Simulation summary

r2SCAN+rVV10 run on GaB5N6 (P-62m) (remark: doubtful: the cell and its end members may not have kept one structure) finished: energy of mixing from BN and GaN in the P-6m2 structure = 158.4 meV/atom